Computed values

When the point defect Au_Co (next to 5 Hf and 2 Zr) in Hf₃ZrCo₂ [Pmc2₁, orthorhombic] (on 1 of 8 sublattice sites) is calculated with PBEsol, the mean density of states in a window of roughly ±0.4 eV centred on EF is 0.757 states/eV per atom.
When a neutral H interstitial in Mg14GaSn [Amm2] (32-atom cell) is calculated with LDA, the mean density of states in a window of roughly ±0.4 eV centred on EF is 0.386 states/eV per atom.
When the neutral point defect Va_In (site 6 of 6) in In₆Al₂N₅P₃ [Cm, monoclinic] (periodic cell with 32 atoms) is calculated with HSE06, the mean density of states in a window of roughly ±0.4 eV centred on EF is 0.278 states/eV per atom.
When the point defect Mn_Mg in Mg₄LaZn₈ [C2/m, monoclinic] (on 1 of 8 sublattice sites) is calculated with PBEsol, the mean density of states in a window of roughly ±0.4 eV centred on EF is 0.373 states/eV per atom, the spin polarization P close to the Fermi level is -17.34 %, the net spin magnetic moment per cell is 3.556 μ_B and the largest on-site spin moment is 3.581 μ_B.
When the neutral point defect Sn_Sr in Sr₂Mg₆Sn₃ [P31m, trigonal] (periodic cell with 33 atoms) is calculated with PBEsol, the mean density of states in a window of roughly ±0.4 eV centred on EF is 0.353 states/eV per atom.
We ran r2SCAN on the neutral point defect Oᵢ in La₂H₅ [I4₁/amd, tetragonal] (periodic cell with 28 atoms) (remark: doubtful: the average over energy may be far from the value at the Fermi level itself, and can even change the other way) and found that its mean density of states in a window of roughly ±0.4 eV centred on EF is 0.133 states/eV per atom.
When Ba₂Pt₃Cu [R3̄m, rhombohedral] is calculated with r2SCAN+SOC, the mean density of states in a window of roughly ±0.4 eV centred on EF is 0.427 states/eV per atom.
We ran rMS-RPBEl on Ta₅Nb₃C₈ [R3̄m, rhombohedral] and found that its mean density of states in a window of roughly ±0.4 eV centred on EF is 0.329 states/eV per atom.
When Sc₂Co₃Al [R3̄m, rhombohedral] is calculated with LDA, the mean density of states in a window of roughly ±0.4 eV centred on EF is 1.247 states/eV per atom.
When Ta₂NbRu [Fm3̄m, cubic] is calculated with PBEsol, the mean density of states in a window of roughly ±0.4 eV centred on EF is 0.632 states/eV per atom.
We ran PBEsol on Ag substituting for Ta (3-fold site) in TaN [P-62m] (5.56% Ag) and found that its mean density of states in a window of roughly ±0.4 eV centred on EF is 0.202 states/eV per atom.
When TiTaNi₂Si₄ [Pmm2, orthorhombic] is calculated with HSE06, the mean density of states in a window of roughly ±0.4 eV centred on EF is 0.453 states/eV per atom and the largest normal-mode wavenumber at the simulation cell's Brillouin-zone center is 403.4 cm-1.